First-principles data

| Compound | Symmetry | Case | Functional | Remark | Result |
|---|---|---|---|---|---|
| NbVTe2Cl6O2F8 | Pm | - | r²SCAN+rVV10 | - | G 13 GPa; E-modulus 33 GPa |
| alpha-Bi2O2(SeO3) | Aem2 | - | DD-r²SCANH with spin-orbit coupling | - | calculated bandgap energy 4.38 eV |
| Y2N | R-3m, #166 | - | optB86b-vdW | - | average volume per atom 20.6 A^3/atom |
| TiZr2Zn3N6 | Pna21, #33 | - | r²SCANh | - | calculated smallest valence-to-conduction band separation at the same k-point 3.95 eV; ρ_calc 5.45 g/cc |
| LiYGe2Se4 | Cm | (001) surface | r²SCAN | may be polar | surface energy γ 0.43 J/m^2 |
| Ag2TiMoO6 | R3 | - | r²SCAN+U | - | ρ_calc 6.47 g/cc; energy relative to the most stable decomposition products 78 meV atom⁻¹ |
| Ti2ZnHgO6 | R3, #146 | - | r²SCAN | - | magnetic moment 0.00 μB per atom |
| BaSn2O6H6 | R-3, #148 | - | HSE06 with spin-orbit coupling where it matters, at 300 K | - | hole density-of-states effective mass (HSE06) 1.03 m₀ |
| Al2Dy2TeSe5 | Amm2, #38 | - | r²SCAN+D4 | - | bulk elastic modulus 79 GPa |
| MnPdPt2O6 | P2/m | - | Boltzmann equation in the hybrid HSE06 | - | ratio of coherences' conductivity κ_C to total lattice thermal conductivity at room temperature (Boltzmann equation, HSE06) 0.59 %; average phonon linewidth as a percentage of frequency at room temperature from a BTE calculation at the HSE06 level 0.92 % |
| SnZrSi2Se6 | C2, #5 | - | r²SCAN+rVV10 | - | ΔE_f -0.76 eV/atom |
| CuLuPbSe2S | Pnma, #62 | - | HSE | - | average volume per atom 23.3 A^3/atom |
| Be6SiO8 | Pnma, #62 | - | r²SCAN | - | highest principal lattice thermal conductivity (LTC) at room temperature from an r2SCAN phonon BTE calculation 106.99 W/m-K |
| AlSb7O19 | C2, #5 | - | r²SCAN | - | ρ_calc 6.46 g/cc; energy relative to the most stable decomposition products 18 meV atom⁻¹; cohesion energy 4.39 eV/atom |
| Al4O11As2 | R32, #155 | - | r²SCAN+D4 | - | G 70 GPa; E-modulus 173 GPa |
| CdI | R3m, #160 | bands: hse06, direction: fastest, kelvin: 300, field: 100, length: 50 | ensemble Monte Carlo (on r²SCAN's valleys corrected by HSE06) | - | mean electron velocity over the first 50 nm of travel (E = 100 kV/cm) 1.06 10⁷ cm/s; μ_e along the field (Monte Carlo) 210 cm²/(V s) |
| LaSc3Te6 | C2/m | temperature: 900, bands: hse06, carriers: electrons, doping: 19 | phonons at Γ and the response to a field (r²SCAN) | - | relative permittivity ε_r (static, AMSET input) 19.3; effective polar-optical-phonon (POP) energy 23 meV |
| LuLaTe2 | R-3m, #166 | - | r²SCAN+rVV10 | - | average volume per atom 30.3 A^3/atom |
| B1 magnesium telluride | - | - | r²SCANh, of the electrons alone, at long wavelengths | - | optical anisotropy Δn 0.000; index of refraction 2.691 |
| AuMgSb | F-43m, #216 | - | r²SCAN | - | magnetic moment 0.00 μB per atom |
| GdZr2Ni2RuSb3 | P3m1 | temperature: 300, mass of: Gd, mass: 91.2 | Boltzmann equation in r²SCAN, with Gd's mass set to 91.2 | without scattering by spins | κ_l,avg (300 K, BTE, r2SCAN, mass of one element modified) 7.34 W/m-K; lattice thermal conductivity along the most conductive direction at room temperature (BTE, r2SCAN, atomic mass of one element changed) 7.73 W/m-K; lowest directional κ_L at room temperature (r2SCAN, phonon BTE, mass of one element altered) 6.55 W/m-K; r2SCAN-BTE phonon thermal conductivity anisotropy factor (highest/lowest direction) at room temperature after changing the atomic mass of one element 1.18; orientationally averaged lattice thermal conductivity κ_l at room temperature with monoisotopic elements and mass substitution on one species (Peierls–Boltzmann equation, r2SCAN) 7.54 W/m-K; a-axis lattice thermal conductivity κ_lat at room temperature with mass substitution on one element (r2SCAN, phonon BTE) 7.73 W/m-K |
| AcLa2Po3 | Immm, #71 | - | r²SCAN, for the best-conducting or the mean polarisation | above a zero of ε1 at 1.94 eV that is too damped to count | energy of the first plasmon for the polarisation of highest conductivity or averaged over polarisations 10.18 eV |
| NbCu4PSe3 | R3m, #160 | - | r²SCAN | - | ΔE_f -0.41 eV/atom |
| HfTb3S6 | Pnnm, #58 | - | the free ion's multiplets | - | μ_eff (free f ion, 300 K) 9.7 μ_B |